Calculated properties

Q: What does DD-RSH-CAM give for Sn_{As} in zinc-blende AlAs [F-43m] (remark: a charge may not be stable; this method missed its lab check)?
A: The (2+/+) charge transition level above the VBM is 0.05 eV and the (2+/+) charge transition level below the CBM is 2.19 eV.

Q: What does r²SCAN-D4//rev-vdW-DF2 give for solid Cu4(C3H9O3P)4(O2CCF3)4 (C3H9O3P has SMILES COP(OC)OC) (molecular crystal, space group P-1, 2 formula units per primitive cell, an ordered model of a disordered crystal) (remark: the same calculation in rev-vdW-DF2 missed its lab check on differences between like compounds; melting and decomposition are ignored; this method overstates metal-organics' vapor pressures, on average over tenfold; a very soft mode may overstate the entropy and pressure)?
A: The log10 of the 25 °C saturation vapor pressure in Pa is -8.2, the log10 of the 125 °C saturation vapor pressure in Pa is -1.5, the log10 of the 175 °C saturation vapor pressure in Pa is 0.7, the log10 of the 225 °C saturation vapor pressure in Pa is 2.5 and the sublimation temperature at 1 Torr vapor pressure is 487 K.

Task: estimate the r²SCAN on HSE06 geometries result for O_{i} in α-Al2O3 (charge +2, spin 1, about C1 symmetry, nucleus: O with 1 O at 1.33 Å and 1 Al at 1.87 Å, part of the defect and with the most spin) (remark: a lower, rearranged state exists; the ground state is unsure).
Answer: electric quadrupole interaction constant eQV_zz/h of O-17 -12.9 MHz and Voronoi spin population of the atom 0.660 electrons

Q: What does HSE06 on r²SCAN geometries give for an O atom (bonded to 1 In, 1 Ga and 1 Zn; 3.12 Å from the defect) at an O vacancy (charge +2; the missing O was bonded to 3 Ga; nearest metals Ga at 1.7 Å, Ga at 2.1 Å, Ga at 2.7 Å, Ga at 2.7 Å and In at 3.3 Å) in amorphous InGaZnO4 (cooled at 3 K/ps) (remark: such values missed their lab check; a learned potential made the glass; includes a lasting rearrangement of the glass)?
A: The ¹⁷O quadrupolar coupling constant C_Q is 5.60 MHz.

Q: What does rev-vdW-DF2//r²SCAN+rVV10 give for the reaction SiH3(g) + Cl* → SiH3Cl(g) (abstraction by a radical) at a surface Ge atom next to Si on Cl-passivated Si(001)-(2×1) (2.36 nm² surface cell) (remark: r2SCAN+rVV10 missed its lab check on barriers; no saddle was found)?
A: The energetic span of the reaction path, desorption included (largest rise from any state to a later one) is 0.27 eV.

Task: estimate the r²SCAN+rVV10//rev-vdW-DF2 result for CH3CHCH2(a) → CH3CHCH(a) + H(a) on CoSi2(110)-Co/Si (remark: the same calculation in rev-vdW-DF2 missed its lab check; the barrier may be too low, as DFT didn't follow the whole path).
Answer: forward activation barrier from the adsorbed reactant 1.02 eV and TS energy vs. gas-phase reactant -0.51 eV

Q: What does scalar-relativistic CCSD(T) give for an isolated Be⁰–I⁰ atom pair (lowest-lying state found, classical elastic scattering, repulsive part of the interaction, vs. relative kinetic energy) (remark: not checked against measurements; the basis may hold a barely bound electron too tightly)?
A: The momentum-transfer cross section at 3000 eV is 0.256 Å².

Task: estimate the HSE06 result for the Ge_{In}–F_{i} center in bixbyite In2O3 (charge +1, spin 1/2, on the In site with 6 O at a mean 2.18 Å, about C1 symmetry, nucleus: In with 1 F at 2.14 Å and 6 O at 2.14 to 2.29 Å, 2.29 Å from the atom with the most spin) (remark: a lower, rearranged state exists; the isotropic part lacks core polarization).
Answer: ¹¹⁵In isotropic hyperfine constant -32.9 MHz and anisotropic ¹¹⁵In hyperfine interaction constant b (A∥ = a + 2b) -0.91 MHz

Q: What does HSE06 give for an adatom of S on the Se face on free-standing monolayer WSSe (Janus 2H) (remark: the same atoms are lower as another defect; such sites, shapes and spins missed their lab check)?
A: The total magnetic moment (spin only) in charge state 0 is 0.0 μB and the total magnetic moment (spin only) in charge state -1 is 1 μB.

Q: What does one-shot HSE06 on r²SCAN+rVV10 orbitals and geometries give for a Pbcn Hf0.5Zr0.5O2 (011) slab in vacuum (12 cation layers) (orientation given in the axes of a 4.9 × 5.7 × 5.2 Å cell, Hf planes alternating with Zr planes, both faces clean) (remark: not checked against measurements)?
A: The surface energy σ (mean of both faces) is 1.6 J/m^2, the energy above the bulk monoclinic (P21/c) polymorph is 399.3 meV per cation and the bulk energy of the parent phase with respect to monoclinic P21/c bulk is 82.2 meV per cation.

Task: estimate the PBEsol result for O_i in an m-HfO2(010) stack with Mo(110) electrodes on both sides (1.5 Å from the outermost atomic plane of the electrode at interface 1, 9.4×10¹³ cm⁻²) (remark: one site in one model; not checked against measurements).
Answer: defect formation energy for electrons exchanged with the electrode Fermi level, with respect to O2 molecules -4.49 eV

Q: What does rev-vdW-DF2//r²SCAN+rVV10 give for the reaction O-H* + Mo(PhEt)2 → O-Mo(PhEt)(PhEt·H)* (Mo(PhEt)2 = bis(ethylbenzene)molybdenum) on hydroxylated m-ZrO2(-111) with 4.5 × 10¹⁴ bridging OH/cm² (1.33 nm² supercell) (remark: r2SCAN+rVV10 missed its lab check on barriers; a lower path may exist)?
A: The activation barrier relative to the adsorbed state is 1.36 eV and the energy of the transition state with respect to the separated reactants is 0.45 eV.

Task: estimate the r²SCAN with HSE06 band edges result for Cr_{Al} in wurtzite AlN [P63mc] (remark: less sure for a partly filled d or f shell; the host's gap may be too narrow; this method missed its lab check).
Answer: (-/2-) charge transition level above the VBM 5.11 eV and (-/2-) charge transition level below the CBM 0.49 eV

Task: estimate the RPBE//rev-vdW-DF2 result for the reaction Ru(EtCp)(dmpd)* → Ru(CH3C(CH)CHC(CH2)CH3)(EtCp)* + H* on Ru(0001) precovered with 3.8 NH per nm² (1.59 nm² cell, dmpd: 2,4-dimethylpentadienyl) (remark: the reactant is unbound in this method, so this means little).
Answer: forward activation barrier from the adsorbed reactant 1.49 eV

Q: What does r²SCAN-D4//ωB97X-D3(BJ) give for electron-impact dissociative attachment of AsH3 gas forming AsH2 and H⁻ (remark: not checked against measurements)?
A: The thermodynamic threshold energy at 0 K is 2.38 eV.

Q: What does ωB97M(2)//PBE0-D3(BJ) give for the gas-phase reaction SbF3 + H2O → SbF2(OH) + HF (remark: not checked against measurements; the barrier from the reactants' complex may be much higher)?
A: The single-step enthalpy of the transition state relative to separated reactants at 298 K is 31.1 kJ/mol.

Q: What does r²SCAN+rVV10 give for a free-standing (001) film of 8 cation layers cut from non-polar orthorhombic (Pbcn) HfO2 (indexed on a 4.9 × 5.7 × 5.2 Å cell, bare) (remark: this method missed its lab check)?
A: The cation layer 1–2 spacing change vs. bulk (layer 1 at surface, avg. of both sides) is -1.5 %, the cation layer 2–3 spacing change vs. bulk (layer 1 at surface, avg. of both sides) is 1.0 %, the cation layer 3–4 spacing change vs. bulk (layer 1 at surface, avg. of both sides) is -0.4 % and the cation layer 4–5 spacing change vs. bulk (layer 1 at surface, avg. of both sides) is 0.4 %.

Task: estimate the B3LYP-D4/C-PCM with 12 explicit outer waters result for aqueous [In(C6H6NO6)(H2O)3] (capped octahedral, singlet, ligand bound by 1 amine N and 3 carboxyl O; ligand, in any protonation state: nitrilotriacetate).
Answer: avg. d(In–O_carboxyl) 2.197 Å, ⟨r(In–N_amine)⟩ 2.447 Å, average indium–water bond length 2.269 Å, number of hydrogen bonds donated to outer-sphere water molecules 6 and number of hydrogen bonds accepted from outer-sphere water molecules 7

Q: What does ωB97M-V/SMD//B3LYP-D4 with 12 explicit outer waters give for aqueous [Ru(NH2OH)(OH)(H2O)4]²⁺ (octahedral, doublet, ligand bound by 1 amine N, protonated at O on N; ligand, in any protonation state: hydroxylamine) (remark: a structure keeps a stray imaginary mode)?
A: The sum of IAO charges on the outer-shell water molecules is 0.58 e.

Task: estimate the ωB97M-V//r²SCAN+rVV10 result for Sn(NMe2)4 adsorbed on β-Si3N4(0001) with 6.0 NH2 and 6.0 NH per nm² (non-dissociative adsorption, θ = 0.67 nm⁻²) (remark: not checked against measurements).
Answer: adsorption energy, negative when adsorption is favourable -0.94 eV

Task: estimate the r2SCAN result for N substituting for Si in an off-center position in TiSi2 [Cmcm] (Si 4c site with nearest-neighbor Si at 2.51 Å) (remark: not checked against measurements).
Answer: relative formation energy of N (most stable site = 0) under extreme Ti-rich conditions, at which a native defect forms at no energy cost 0.94 eV, relative formation energy of N (most stable site = 0) under extreme Si-rich conditions, at which a native defect forms at no energy cost 2.47 eV and E_f − E_f,min for N sites at mid-range chemical potentials 0.94 eV

Q: What does ωB97M-V/C-PCM//B3LYP-D4 with no outer waters give for aqueous complex formation ([Ni(H2O)6]^2+ + NO2^- = [Ni(NO2)(H2O)4]^+ + 2 H2O) (ligand, in any protonation state: nitrite) (remark: the same calculation in ωB97M-V/SMD missed its lab check)?
A: The binding constant expressed as log10 K at 25 °C is 7.5.

Task: estimate the RPBE on rescaled rev-vdW-DF2 geometries result for the Ta(110) slab with a single N-for-Ta substitution at 2.2 Å depth (N does not stay on-site when relaxed) (remark: the same calculation in rev-vdW-DF2 missed its lab check on pure metals; metastable, as a structure with a displaced host atom lies over 1 eV lower).
Answer: E_form(N_Ta) with respect to NH3(g) − 3/2 H2(g) and solid Ta 1.13 eV and E_seg (vs. equivalent site 4.6 Å deep, negative when this site is preferred) 0.03 eV

Task: estimate the CCSD(T)//ωB97X-D3(BJ) result for the gas-phase insertion SnCl4 + SiF2 → Sn(SiClF2)Cl3 (remark: the same calculation in ωB97M-V missed its lab check on activation energies; its basis overbinds saddles with such heavy atoms, so the barrier is probably too low).
Answer: enthalpy of activation at 298 K (singlet pathway, from separated reactants) 14.8 kJ/mol

Q: What does ωB97M-V//ωB97X-D3(BJ) give for an intermediate of the gas-phase ligand exchange MoO2Cl2 + Al(N(CH3)2)3 → MoO2(N(CH3)2)Cl + Al(N(CH3)2)2Cl (singlet, with both the old and the new bonds) (remark: not checked against measurements)?
A: The relative enthalpy at 298 K (vs. separated reactants) is -137.4 kJ/mol.

Task: estimate the transition-state theory on rev-vdW-DF2//r²SCAN+rVV10 result for tricarbonyl(trimethylenemethane)ruthenium adsorbed on a full inhibitor layer of 3-hexyne (bound by hexyne + H* → C6H11*; 2.7 per nm²), less one molecule per cell, on amorphous TiO2 surface bearing 4.1 OH groups per nm² (10 Pa gas pressure, 1.46 nm² cell) (remark: not checked against measurements; one patch of a glass that a learned potential made; with estimated vibrations).
Answer: log10(equilibrium coverage) of the molecularly adsorbed species at 250 °C, as a fraction of sites and with reactions neglected -8.9

Q: What does r²SCAN+rVV10//rev-vdW-DF2 give for Al(CH3)3* dissociation to Al(CH3)2* and CH3* on the Al-terminated θ-CuAl2(001) surface at a precoverage of 6.8 CH3 nm⁻² (surface cell area 1.46 nm²) (remark: the same calculation in rev-vdW-DF2 missed its lab check on clean surfaces' barriers; the surface itself rearranges; the layer rearranges into a higher form than its reference, and a lower one may exist)?
A: The forward activation barrier from the adsorbed reactant is 0.83 eV, the E_a,rev (from separately adsorbed products) is 0.65 eV and the TS energy vs. gas-phase reactant is 0.27 eV.

Q: What does r²SCAN+rVV10 give for the band of the bend of OH bonded to Hf (mixed with the torsion of OH bonded to Si; Hf-O stretch of OH bonded to Hf; one mode per cell) at the reacting site after the step Hf-O-H* + ZrCl4 → Hf-O-ZrCl3* + HCl (earlier: HfCl4 binds at O-H and loses Cl as HCl, then H2O replaces the grafted group's Cl with OH, releasing HCl (three times)) on α-cristobalite SiO2(101) with 4.9 single silanols per nm² (1.6 nm² cell) (remark: the product may have lower forms)?
A: The proportion of the band due to the named motion is 59 %.

Q: What does r²SCAN with spin–orbit coupling + Boltzmann transport with a constant mean free path give for C49 HfSi2 [Cmcm] (r2SCAN structure, axes c < a < b) (remark: the same calculation in r2SCAN missed its lab check; so anisotropic that a polycrystal's value can lie far from the mean)?
A: The apparent Hall density at T = 295 K based on the magnitude of the average R_H is 0.377 ×10²² cm⁻³ and the Hall mobility at 295 K normalized to a 1 nm mean free path is 7.37 cm²/(V s).

Task: estimate the RPBE on rescaled rev-vdW-DF2 geometries result for a single I-for-Zr substitution 4.3 Å under the terminating Si plane of ZrSi2(021) (axes c < a < b, I relaxes off the site) (remark: the same calculation in rev-vdW-DF2 missed its lab check on pure metals).
Answer: energy to replace one zirconium atom with iodine, referred to gaseous HI less half a molecule of H2 and to solid zirconium 6.75 eV

Task: estimate the B3LYP-D4/C-PCM result for the fifth transition state in the aqueous cleavage of the Ge-O bond of Ge(OH)2F-OGe(OH)3 (a cluster model of GeO2) by HF (3 further explicit waters, etchant at 1 mol/L, associative path; at this point: H transfer).
Answer: Ge–O distance to the leaving group 1.925 Å and magnitude of the imaginary vibrational frequency 499 cm⁻¹

Q: What does r²SCAN+rVV10 give for polar orthorhombic (Pca21) HfO2 with Sn on 6.25% of the cation sites ((111)-oriented film at 0% biaxial strain, single Hf30Sn2O64 special quasirandom structure) (remark: not checked against measurements)?
A: The a lattice parameter is 5.237 Å, the b is 5.013 Å and the c lattice parameter is 5.043 Å.